[optB86b-vdW] bilayer α-In2Se3 (tetrahedral sides facing each other) sliding from AcBbA BcCaB to AcBbA CaAbC stacking, 1 GPa pressure applied perpendicular to the layers, first letter is the lowest site, anion sites in capitals (remark: not checked against measurements; a layer's own planes slip at some shifts, so it may keep its form only by symmetry; sensitive to the choice of valence shells): formation energy of a shear domain wall within the FK model = 0.766 eV/nm, Frenkel-Kontorova tensile soliton energy = 1.394 eV/nm, Frenkel–Kontorova soliton width for a tensile wall = 4.97 nm
[LAK] trigonal Al3Pt2 (space group P-3m1, #164) (remark: not checked against measurements): ballistic conductance per unit area across the (0001) plane = 0.315 ×10¹⁵ S/m², ballistic conductance per unit area across the (10-10) plane = 0.482 ×10¹⁵ S/m², ballistic conductance per unit area across the (11-20) plane = 0.485 ×10¹⁵ S/m², ballistic conductance per unit area across the (10-11) plane = 0.437 ×10¹⁵ S/m², mean ballistic G/A, averaged over all planes = 0.434 ×10¹⁵ S/m²
[DFT (LDA)] wurtzite Ga0.75Sc0.25N with Al on 25% of the cation sites, stress-free, one quasi-random Ga24Sc12Al12N48 cell (remark: not checked against measurements): ε⊥^S (static, E ⊥ c) = 10.23, c-axis static dielectric constant, strain-clamped = 12.78
[RPBE ΔSCF on r²SCAN+rVV10 geometries] Ru(0001) (clean surface), surface Ru atom (bonded to H and 9 Ru, and to Si of the adsorbate; 0.1 Å above the adsorbate-free surface's top heavy atom; one of 2 alike) beside reacted SiH2I2 (split into Si (on Ru), 2 × H (on Ru) and 2 × I (on Ru)), surface coverage 0.99 nm⁻² (remark: its lab check passed, but had no case like this; other products may be lower): EB(Ru 3d5/2) (EF = 0, calibrated to one experimental line) = 279.69 eV, Ru 3d5/2 relative binding energy (substrate line set to zero) = -0.30 eV
[DFT-HSE06] Si, divacancy (V2), ground-state configuration in each charge state: minimum principal component of the elastic dipole tensor, charge state +1, Fermi level at the valence band maximum (positive for expansion) = -36.6 eV, intermediate principal value of the elastic dipole tensor (positive = expansive) for charge state +1, Fermi level at the VBM = -7.9 eV, largest principal value of the elastic dipole tensor in charge state +1 with the Fermi level at the VBM (positive for lattice expansion) = -0.5 eV
[B3LYP-D4/C-PCM] TS3 structure on the aqueous-phase pathway for In–O scission of InF2(H2O)-OIn(OH)2(H2O) (a molecular model of In2O3) by the HF2⁻ anion, 3 further explicit waters, etchant at 1 mol/L, a path on which the metal first binds the new group; at this point: In-O breaks: In–O(leaving group) distance = 3.129 Å, magnitude of the imaginary vibrational frequency = 103 cm⁻¹
[ωB97M-V//r²SCAN+rVV10 with a CCSD(T) cluster correction] α-cristobalite SiO2(101) with 4.9 single silanols per nm², reaction O-Si(nPr)(OMe)2* + H → O-Si(OMe)2* + C3H8 (ligand's removal by a hydrogen atom; following O-H* + Si(nPr)(OMe)3 → O-Si(nPr)(OMe)2* + MeOH; the grafted Si is bonded to one O of the surface), 1.63 nm² cell (remark: not checked against measurements): ΔE‡ (from the adsorbed state) = 1.51 eV, transition state energy with respect to the isolated reactants = 1.50 eV, barrier for the back reaction of the adsorbed products = 2.06 eV, overall kinetic barrier for reaction and desorption (largest cumulative climb between any state and a later one) = 1.51 eV
[DFT-r2SCAN] a-InGaZnO4 at a low density of 4.75 g/cm³, O atom (bonded to 1 In and 2 Ga; 3.09 Å from the defect) at an O vacancy (charge +2; the missing O was bonded to 1 In and 2 Ga; nearest metals Ga at 1.9 Å, Ga at 2.0 Å, In at 2.4 Å, Ga at 3.3 Å and Ga at 3.5 Å) (remark: not checked against measurements; a learned potential made the glass; without the cell's charged background, about 0.2 eV higher per unit of positive charge; with the core hole its sign may differ): initial-state O 1s core-level binding energy shift relative to the O average in the defect-free film = 0.19 eV, initial-state oxygen 1s core-electron binding energy minus that of the same atom without the defect = 0.25 eV
[PBEsol on r²SCAN geometries] Mo (space group Im-3m), dissolved W (remark: the same calculation in r2SCAN missed its lab check on differences between solutes): equilibrium vacancy-mechanism diffusion activation energy Q, measured from its lowest-energy site = 4.45 eV
[HISS] an N vacancy near the interface of Al2O3 on GaN(0001), 1.5 Å into the GaN from interface 1, the Ga face, (0001), of GaN against Al2O3, at a site bonded to 4 Ga (remark: one site in one model; one charge is only metastable; the defect moves or rebonds away from this site; includes a wider rearrangement of the stack; the same calculation in HSE06 missed its lab check): +1/0 CTL relative to the GaN VBM = 4.55 eV
[scalar-relativistic ωB97M-V] an isolated pair of neutral Cr atoms, lowest electronic state found, relative to the separate atoms (remark: not checked against measurements): interatomic potential at 0.2 Å = 10714.0 eV, interatomic potential at 0.25 Å = 6566.2 eV, interatomic potential at 0.3 Å = 4198.7 eV, interatomic potential at 0.35 Å = 2814.6 eV, interatomic potential at 0.4 Å = 1976.6 eV, interatomic potential at 0.45 Å = 1441.2 eV
[ωB97M-V/C-PCM//B3LYP-D4 with no outer waters] the aqueous equilibrium [Cu(H2O)4]⁺ + C2H2N3⁻ ⇌ [Cu(C2H3N3)(OH)] + 3 H2O, ligand, in any protonation state: 1,2,4-triazole (remark: the same calculation in ωB97M-V/SMD missed its lab check): log K for binding at 25 °C = 11.7
[CCSD(T)//ωB97X-D3(BJ)] gas-phase dissociative ionization e⁻ + SnMe(NH2)2 → SnMe(NH2) + NH2⁺ + 2 e⁻ (remark: not checked against measurements): 0 K thermochemical limit for the reaction = 12.71 eV
[harmonic transition-state theory on rev-vdW-DF2] Ti(C6H6)2* → Ti(C6H6)* + C6H6* step on the Al-terminated (110) facet of γ-TiAl (remark: this method missed its lab check on barriers; the saddle is mainly another motion than the bond's breaking): log10 of the forward rate constant in s⁻¹ at 200 °C = 0.8, log10 of the forward rate constant in s⁻¹ at 300 °C = 2.9, log10 of the forward rate constant in s⁻¹ at 400 °C = 4.3, log10 of the reverse rate coefficient in s⁻¹ per surface site at 300 °C, for unit coverages of the reacting species = -10.7, log10 of the reaction probability per gas-surface collision at 300 °C = -7.9
[B2GP-PLYP-D3(BJ)//ωB97X-D3(BJ)] gaseous OsF6, name: osmium hexafluoride (remark: not checked against measurements): vertical ionization energy = 11.98 eV, IE_ad = 12.01 eV, vertical electron affinity = 5.11 eV, adiabatic electron affinity (AEA) = 5.40 eV, first VDE of the corresponding monoanion = 5.73 eV
[ωB97M-V/SMD//B3LYP-D4] the third transition state in the aqueous cleavage of the Si-O bond of SiF3-OB(OH)3⁻ (a cluster model of borosilicate glass) by H3PO4, 3 further explicit waters, etchant at 1 mol/L, associative path; at this point: Si-O forms: WBI of the Si–O bond to the leaving group = 0.49, IAO net charge q(Si) of the central atom = 2.02 e, IAO atomic charge on the departing O atom = -0.73 e, WBI(Si–O, forming) = 0.05
[r²SCAN+rVV10] wurtzite-type AlN with beryllium substituted on 8.33% and silicon on 8.33% of the cation sites, cell and ions relaxed to zero stress, single Al40Be4Si4N48 SQS cell (remark: this method missed its lab check): kt2 (electromechanical coupling) = 5.8 %
[harmonic transition-state theory on rev-vdW-DF2] elementary step *Al(N(CH3)2)2I → *Al(N(CH3)2)I + *N(CH3)2 over the Al–Sc-terminated Al3Sc (111) facet (remark: this method missed its lab check on barriers): log10 of the forward rate constant in s⁻¹ at 200 °C = 6.7, log10 of the forward rate constant in s⁻¹ at 300 °C = 7.8, log10 of the forward rate constant in s⁻¹ at 400 °C = 8.6, log10 of the reverse rate coefficient in s⁻¹ per surface site at 300 °C, for unit coverages of the reacting species = 7.4, log10 of the reaction probability per gas-surface collision at 300 °C = 0.0
[HISS] F_O in amorphous In-Ga oxide (In:Ga = 1:1), O site originally coordinated by two Ga (1.90, 1.92 Å) and one In (2.24 Å), Fermi level at the CBM, referenced to ½F2 and ½O2 (remark: a learned potential made the glass; not checked against measurements; one site in one model; may include the glass's own relaxation): formation energy at charge +1 = -0.43 eV, formation energy at charge -1 = 0.14 eV
[rev-vdW-DF2] SiClI* → SiCl* + I* on Ni/Si-terminated NiSi(111) (remark: the saddle has no imaginary mode on a rigid slab; the surface itself rearranges; the barrier may be too low, as DFT didn't follow the whole path): d(Si–I) at the transition state for the bond being cleaved = 3.83 Å, q_Bader(ads) at the TS = -0.31 e, ZPE correction to Ea,fwd = 0.00 eV
[RPBE ΔSCF on r²SCAN+rVV10 geometries] bare NiAl(110), surface Al atom (bonded to 6 Ni and 2 Al, and to O of the adsorbate; 0.2 Å above the adsorbate-free surface's top heavy atom) beside intact adsorbed acetic acid, coverage 1.08 per nm² (remark: its lab check passed, but had no case like this; at best metastable, as a reacted form is lower): Al 2p3/2 relative binding energy (substrate line set to zero) = 0.49 eV
[ωB97M-V//r²SCAN+rVV10] OH-terminated amorphous HfO2 (6.7 OH nm⁻²), reaction O-[C3H9Si]* + Hf(NMe2)4 → O-Hf(NMe2)3* + [C3H9Si]NMe2 (Hf(NMe2)4 = tetrakis(dimethylamido)hafnium) at a full inhibitor layer of hexamethyldisilazane (bound by SiMe3(NHSiMe3) + H* → SiC3H9* + SiC3H11N; 2.5 per nm²), less one molecule per cell,, surface cell area 1.19 nm² (remark: not checked against measurements; from a constrained structure, not a true saddle; one patch of a glass that a learned potential made; other bonds change too): TS energy relative to separated reactants = -0.36 eV, barrier height measured from the adsorbed state = 0.78 eV
[HSE06 on r²SCAN+rVV10 geometries] anti-aligned PtSe2-on-HfSe2 bilayer in the AbC BaC registry, sites labeled bottom to top, uppercase for anions and lowercase for cations, strained to the same lattice parameter (remark: not checked against measurements): absolute Γ-point VBM position (referenced to the vacuum above) = -6.130 eV, fraction of the VBM probability density in layer 1 from the bottom = 57 %, fraction of the VBM probability density in layer 2 from the bottom = 43 %, vacuum-aligned CBM at M (top-side vacuum reference) = -5.011 eV, proportion of the conduction-band-edge state localised in layer 1 from the bottom = 99 %, proportion of the conduction-band-edge state localised in layer 2 from the bottom = 1 %
[DFT (LDA)] gadolinium-doped Hf0.5Zr0.5O2 in the polar Pca2_1 phase, Gd on 6.25% of cation sites with compensating V_O on 1.56% of O sites, biaxially strained (0%) (001) film, one Hf15Zr15Gd2O63 special quasi-random supercell, monodomain state, direction 1 the long axis and direction 3 the polar axis, with P measured from fluorite (remark: not checked against measurements): stiffness matrix element C11 = 392 GPa, stiffness matrix element C22 = 385 GPa, stiffness matrix element C33 = 374 GPa, stiffness matrix element C23 = 132 GPa, stiffness matrix element C13 = 132 GPa, stiffness matrix element C12 = 164 GPa
[DFT-r2SCAN] nitrogen substituting for oxygen in amorphous indium gallium zinc oxide (In:Ga:Zn = 2:3:1), O site with d(O–Ga) = 1.83 Å and d(O–In) = 2.01, 2.33 Å in the defect-free cell (remark: a learned potential made the glass; not checked against measurements, and a related check on crystals missed; one site in one model): transition level (+/-) above Ev = 0.74 eV
[PBEsol ΔSCF on r²SCAN+rVV10 geometries] clean (110) surface of RuAl, surface Ru atom (bonded to 6 Al and 4 Ru, and to O of the adsorbate; 0.1 Å above the adsorbate-free surface's top heavy atom; one of 4 alike) beside intact adsorbed RuO4, surface coverage 1.00 nm⁻² (remark: its lab check passed, but had no case like this; partly dissociated, with a bond stretched by over 18%; its calibration, in a metal, may not carry over; at best metastable, as a reacted form is lower): EB(Ru 3d5/2) (EF = 0, calibrated to one experimental line) = 278.94 eV
[rev-vdW-DF2] cyclo[CH(SiH2)CHCHCHCH] adsorbed on Si-terminated C49-TiSi2(021) (axes a < c < b): net charge of the adsorbed species by Bader analysis = -2.50 e, adsorbate-induced work function change, one adsorbate per 1.36 nm² = -0.53 eV, harmonic ν_max of the adsorbate = 2951 cm⁻¹
[rev-vdW-DF2//r²SCAN+rVV10] hydroxylated (-111) surface of monoclinic ZrO2, with 4.5 bridging OH groups per nm², reaction O-H* + Ru(PhEt)(Et-chd) → O-Ru(Et-chd)(PhEt·H)* (Ru(PhEt)(Et-chd) = (1-ethyl-1,4-cyclohexadiene)(ethylbenzene)ruthenium), surface cell area 1.33 nm² (remark: not checked against measurements): energy change of reaction from isolated reactants to adsorbed products = 0.26 eV
[DLPNO-CCSD(T)/CBS//B3LYP-D4 plus ωB97M-V/SMD solvation] HF-assisted hydrolysis of the Si–Cl bond in SiCl3-Cl in aqueous solution, microsolvated by 3 extra waters, 1 mol/L etchant, associative route (remark: this method missed its lab check; the change with temperature is unreliable): log10 of the per-bond transition state theory rate in s⁻¹ at 80 °C in 1 M etchant = 1.0
[r²SCAN+rVV10] a 6-atom W cluster on TiN(111), with a full layer of O in the places of the next N, lowest form found, unreacted with the surface (remark: this method missed its lab check; rests on an intact structure that is metastable against reacting with the surface; an idealized termination): energy to split into supported clusters of 4 and 2 atoms = 4.00 eV, energy to split into supported clusters of 3 and 3 atoms = 4.75 eV
[r²SCAN+rVV10] amorphous Si3N4, reaction Si-N + HF → Si-F + H-N of one molecule with one Si-N bond, at one 1.75 Å bond picked as typical, with the attacked Si bonded to 4 N, and the leaving N to 3 Si at angles of 113° and 123° to the bond, before the molecule comes (remark: a learned potential made the glass): net Bader charge of the silicon atom under attack = 3.08 e, Bader charge on the leaving N atom = -2.32 e
[PBEsol + Boltzmann transport with electron-phonon scattering] NiTe (space group R-3m) (remark: the same calculation in r2SCAN missed its lab check; without dispersion, so weakly bound layers or chains may lie too far apart): electron-phonon resistivity at 295 K along [100] = 15.1 uOhm cm, electron-phonon resistivity at 295 K along [001] = 28.7 uOhm cm, resistivity due to phonon scattering at T = 295 K (1/σ_avg, with σ averaged over directions) = 17.9 uOhm cm, electron mean free path λ at 295 K, from the ρλ product and the phonon-limited resistivity = 5.94 nm